Computed values

Compound  Space group  Method  Remark  Result
monoclinic Ga$_2$Te$_2$Se  Cc  r2SCAN and r2SCAN+rVV10  signs depend on the cell's orientation  33 component of the linear electro-optic tensor r 7.12 pm/V; 11 component of the linear electro-optic tensor r 4.33 pm/V; 13 component of the linear electro-optic tensor r -4.00 pm/V; 51 component of the linear electro-optic tensor r -2.66 pm/V; 53 component of the linear electro-optic tensor r 2.27 pm/V; 31 component of the linear electro-optic tensor r 1.77 pm/V
rhombohedral KZn2BO3Br2  R32  r²SCAN  signs depend on the cell's orientation  11 component of the linear electro-optic tensor r 0.48 pm/V; 41 component of the linear electro-optic tensor r -0.06 pm/V
tetragonal Sr$_2$Ag$_2$TeSeF$_2$  P4mm  r²SCAN  signs depend on the cell's orientation  13 component of the linear electro-optic tensor r -0.76 pm/V; 33 component of the linear electro-optic tensor r 0.31 pm/V; 51 component of the linear electro-optic tensor r 0.00 pm/V
monoclinic Ag$_2$HgSiSe$_3$S  Cm  r2SCAN and r2SCAN+rVV10  signs depend on the cell's orientation  11 component of the linear electro-optic tensor r 10.7 pm/V; 51 component of the linear electro-optic tensor r 7.84 pm/V; 13 component of the linear electro-optic tensor r 7.16 pm/V; 31 component of the linear electro-optic tensor r 6.50 pm/V; 53 component of the linear electro-optic tensor r 5.24 pm/V; 23 component of the linear electro-optic tensor r -3.61 pm/V
monoclinic AgMg$_2$InS$_4$  Cm  r²SCAN  signs depend on the cell's orientation  13 component of the linear electro-optic tensor r 0.81 pm/V; 42 component of the linear electro-optic tensor r 0.78 pm/V; 51 component of the linear electro-optic tensor r 0.26 pm/V; 33 component of the linear electro-optic tensor r 0.26 pm/V
triclinic TaTeO$_5$  P1  r²SCAN  signs depend on the cell's orientation  13 component of the linear electro-optic tensor r 3.36 pm/V; 12 component of the linear electro-optic tensor r -3.07 pm/V; 61 component of the linear electro-optic tensor r -2.57 pm/V; 23 component of the linear electro-optic tensor r 2.53 pm/V; 22 component of the linear electro-optic tensor r -2.21 pm/V; 51 component of the linear electro-optic tensor r 2.02 pm/V
triclinic BiCuMo$_2$O$_8$  P1  r²SCAN  signs depend on the cell's orientation  63 component of the linear electro-optic tensor r -2.99 pm/V; 62 component of the linear electro-optic tensor r -2.79 pm/V; 51 component of the linear electro-optic tensor r -2.20 pm/V; 53 component of the linear electro-optic tensor r -1.41 pm/V; 31 component of the linear electro-optic tensor r 1.26 pm/V; 32 component of the linear electro-optic tensor r 1.17 pm/V
monoclinic CaLaAl$_3$O$_7$  P2$_1$  r²SCAN  signs depend on the cell's orientation  61 component of the linear electro-optic tensor r 0.10 pm/V; 22 component of the linear electro-optic tensor r 0.04 pm/V
As2Te2O9  Cc  r²SCAN  signs depend on the cell's orientation  33 component of the linear electro-optic tensor r 4.84 pm/V; 31 component of the linear electro-optic tensor r -2.03 pm/V; 62 component of the linear electro-optic tensor r -1.16 pm/V; 23 component of the linear electro-optic tensor r -0.87 pm/V; 53 component of the linear electro-optic tensor r -0.85 pm/V; 21 component of the linear electro-optic tensor r -0.74 pm/V
Ba2Si3O8  P21  r²SCAN  signs depend on the cell's orientation  22 component of the linear electro-optic tensor r -0.22 pm/V; 63 component of the linear electro-optic tensor r 0.14 pm/V; 43 component of the linear electro-optic tensor r 0.13 pm/V; 41 component of the linear electro-optic tensor r 0.11 pm/V; 12 component of the linear electro-optic tensor r 0.06 pm/V; 61 component of the linear electro-optic tensor r -0.01 pm/V
monoclinic Mg$_2$MoO$_4$(SeO$_3$)  P2$_1$  r²SCAN  signs depend on the cell's orientation  52 component of the linear electro-optic tensor r -0.94 pm/V; 12 component of the linear electro-optic tensor r -0.94 pm/V; 32 component of the linear electro-optic tensor r -0.90 pm/V; 61 component of the linear electro-optic tensor r -0.85 pm/V; 41 component of the linear electro-optic tensor r -0.58 pm/V; 63 component of the linear electro-optic tensor r -0.44 pm/V
rhombohedral MgIn$_2$HfO$_6$  R3  r²SCAN  signs depend on the cell's orientation  33 component of the linear electro-optic tensor r -2.27 pm/V; 13 component of the linear electro-optic tensor r -1.69 pm/V; 11 component of the linear electro-optic tensor r -1.58 pm/V; 51 component of the linear electro-optic tensor r -0.49 pm/V; 41 component of the linear electro-optic tensor r 0.25 pm/V; 22 component of the linear electro-optic tensor r -0.22 pm/V